Simulation summary

At the r2SCAN+rVV10 level, the 2D heterostructure In2Se3-tet/PtTeSe shows a binding energy per unit area of 13.8 meV Å⁻², an interfacial distance of 3.38 Å and an interfacial dipole of -0.148 eV.

According to r2SCAN+rVV10, GaS on MoTe2 has a binding energy per unit area of 14.4 meV Å⁻², an interfacial distance of 3.74 Å and an interfacial dipole of -0.0268 eV.

At the r2SCAN+rVV10 level, the 2D heterostructure SnSe/PbI2 shows a binding energy per unit area of 13.1 meV Å⁻², an interfacial distance of 3.56 Å and an interfacial dipole of 0.0768 eV.

At the r2SCAN+rVV10 level, the 2D heterostructure SnS2/GaS shows a binding energy per unit area of 12.4 meV Å⁻², an interfacial distance of 3.49 Å and an interfacial dipole of 0.0154 eV.

According to r2SCAN+rVV10, Mg(OH)2 on In2Se3-oct (remark: unreliable, as it has next to no gap) has a binding energy per unit area of 13.2 meV Å⁻², an interfacial distance of 2.60 Å and an interfacial dipole of -1.25 eV.

According to r2SCAN+rVV10, BiTeI on Bi2Te3 has a binding energy per unit area of 11.6 meV Å⁻², an interfacial distance of 3.67 Å and an interfacial dipole of -0.0207 eV.

According to r2SCAN+rVV10, the 2D heterostructure MgBr2/ZrSeS has a binding energy per unit area of 10.7 meV Å⁻², an interfacial distance of 3.39 Å and an interfacial dipole of -0.0870 eV.

At the r2SCAN+rVV10 level, ZrSe3 on PdS2 shows a binding energy per unit area of 16.0 meV Å⁻², an interfacial distance of 3.32 Å and an interfacial dipole of -0.0589 eV.

At the r2SCAN+rVV10 level, BiITe on MoSe2 shows a binding energy per unit area of 14.0 meV Å⁻², an interfacial distance of 3.61 Å and an interfacial dipole of -0.0224 eV.

At the r2SCAN+rVV10 level, the 2D heterostructure MoTe2/MoSi2N4 shows a binding energy per unit area of 18.7 meV Å⁻², an interfacial distance of 3.61 Å and an interfacial dipole of 0.147 eV.

According to r2SCAN+rVV10, the 2D heterostructure ZrNI/PtO2 (remark: unreliable, as it has next to no gap) has a binding energy per unit area of 16.9 meV Å⁻² and an interfacial distance of 3.10 Å.

According to r2SCAN+rVV10, CH on BiOI (remark: unreliable, as it has next to no gap) has a binding energy per unit area of 12.0 meV Å⁻², an interfacial distance of 2.96 Å and an interfacial dipole of -0.333 eV.